palladium cluster (n = 3) on a bare ZrN(100) substrate, adsorption only, no surface reaction by r²SCAN+rVV10 (remark: this method missed its lab check; the program warned about an electronic state; the flat form isn't level) => energy of the heaped or upright form less the flat-lying form 0.19 eV
Ni_3 adsorbed on pristine rutile TiO$_2$(110), adsorption only, no surface reaction by rev-vdW-DF2 (remark: the same calculation in r2SCAN+rVV10 missed its lab check; depends on the slab's thickness) => energy of the heaped or upright form less the flat-lying form -0.12 eV
Ru 4-mer on Si(111) with a complete CH$_3$ termination of one CH$_3$ on every top Si atom, adsorption only, no surface reaction by rev-vdW-DF2 (remark: the same calculation in r2SCAN+rVV10 missed its lab check; may include a change of the surface itself; an atom lies within the surface; the lowest form lies wholly beneath the top layer; the two forms lie at unlike depths, so it's no preference of shape; the flat form isn't level) => energy of the heaped or upright form less the flat-lying form 11.05 eV
niobium cluster (n = 5) on a bare MgO(100) substrate, adsorption only, no surface reaction by r²SCAN+rVV10 (remark: this method missed its lab check; the flat form isn't level) => energy of the heaped or upright form less the flat-lying form -0.87 eV
platinum cluster containing 5 atoms, supported on rhodium(111), adsorption only, no surface reaction by GGA-PBEsol (remark: the same calculation in r2SCAN+rVV10 missed its lab check; a larger cell may hold a lower, longer shape) => energy of the heaped or upright form less the flat-lying form 0.99 eV
a 3-atom W cluster on graphene, unreacted with the surface by GGA-PBEsol (remark: the same calculation in r2SCAN+rVV10 missed its lab check) => energy of the heaped or upright form less the flat-lying form -0.16 eV
cluster of 5 silver atoms on the tungsten (110) surface with half a monolayer of oxygen ordered (2×1) in threefold hollow sites, adsorption only, no surface reaction by r²SCAN+rVV10 (remark: this method missed its lab check; a larger cell may hold a lower, longer shape; the flat form isn't level) => energy of the heaped or upright form less the flat-lying form -0.04 eV
Sn_6 on clean Ge(100)-p(2×2) with buckled dimers, adsorption only, no surface reaction by rev-vdW-DF2 (remark: the same calculation in r2SCAN+rVV10 missed its lab check; may include a change of the surface itself; a larger cell may hold a lower, longer shape; rests on an intact structure that is metastable against reacting with the surface; the flat form isn't level) => energy of the heaped or upright form less the flat-lying form 0.45 eV
Nb6 cluster adsorbed on the clean (-111) surface of monoclinic HfO$_2$, adsorption only, no surface reaction by r²SCAN+rVV10 (remark: this method missed its lab check; the flat form isn't level) => energy of the heaped or upright form less the flat-lying form -0.96 eV
Pd4 cluster adsorbed on monolayer MoSe$_2$, adsorption only, no surface reaction by GGA-PBEsol (remark: the same calculation in r2SCAN+rVV10 missed its lab check) => energy of the heaped or upright form less the flat-lying form -0.10 eV
adsorbed Sb4 cluster on the basal plane of monolayer 1T-HfS$_2$, adsorption only, no surface reaction by HSE06+D3(BJ)//r²SCAN+rVV10 (remark: the same calculation in r2SCAN+rVV10 missed its lab check; the flat form isn't level) => energy of the heaped or upright form less the flat-lying form -1.57 eV
Re_2 on β-Si$_3$N$_4$(10-10) (4.5 NH$_2$ nm⁻² and 4.5 NH nm⁻²), adsorption only, no surface reaction by GGA-PBEsol (remark: the same calculation in r2SCAN+rVV10 missed its lab check; may include a change of the surface itself; the flat form isn't level) => energy of the heaped or upright form less the flat-lying form 0.17 eV
Sn_4 on Ru(0001) with every fcc hollow filled by H, adsorption only, no surface reaction by GGA-PBEsol (remark: the same calculation in r2SCAN+rVV10 missed its lab check; the heaped form may be barely stable, or a saddle) => energy of the heaped or upright form less the flat-lying form 1.96 eV
supported Rh6 cluster on SiO$_2$(101) in the α-cristobalite phase (NH$_2$ density 4.9 nm⁻²), adsorption only, no surface reaction by r²SCAN+rVV10 (remark: this method missed its lab check; may include a change of the surface itself; the surface is metastable, as it has a lower form; the flat form isn't level) => energy of the heaped or upright form less the flat-lying form -1.55 eV
antimony cluster (n = 2) on a bare NiAl(110) substrate, adsorption only, no surface reaction by RPBE (remark: the same calculation in r2SCAN+rVV10 missed its lab check) => energy of the heaped or upright form less the flat-lying form 2.38 eV
a 4-atom In cluster on monolayer MoTe2, unreacted with the surface by rev-vdW-DF2 (remark: the same calculation in r2SCAN+rVV10 missed its lab check) => energy of the heaped or upright form less the flat-lying form 0.59 eV
a 3-atom Pd cluster on monolayer 1T-SnS2, unreacted with the surface by rev-vdW-DF2 (remark: the same calculation in r2SCAN+rVV10 missed its lab check; rests on an intact structure that is metastable against reacting with the surface) => energy of the heaped or upright form less the flat-lying form 2.95 eV
antimony cluster (n = 4) on a bare InP(110) substrate, adsorption only, no surface reaction by HSE06+D3(BJ)//r²SCAN+rVV10 (remark: the same calculation in r2SCAN+rVV10 missed its lab check) => energy of the heaped or upright form less the flat-lying form 0.45 eV
adsorbed In5 cluster on the basal plane of monolayer 1T-PtSe$_2$, adsorption only, no surface reaction by rev-vdW-DF2 (remark: the same calculation in r2SCAN+rVV10 missed its lab check) => energy of the heaped or upright form less the flat-lying form 0.47 eV
rhenium cluster containing 4 atoms, supported on copper(111), adsorption only, no surface reaction by GGA-PBEsol (remark: the same calculation in r2SCAN+rVV10 missed its lab check) => energy of the heaped or upright form less the flat-lying form 1.67 eV
aluminum cluster (n = 4) on a bare TaC(100) substrate, adsorption only, no surface reaction by r²SCAN+rVV10 (remark: this method missed its lab check) => energy of the heaped or upright form less the flat-lying form 1.14 eV